Simulation summary

r²SCAN molecular dynamics run on clean (110) surface of copper, recoil ejection of Cu from the surface, E_recoil = 4.723 eV, directed along the outward normal, on the topmost Cu (7 Cu–Cu bonds to the slab), A_cell = 0.72 nm², T = 0 K, single run finished: kinetic energy of the Cu along the normal (at 154.33 fs) = 0.51 eV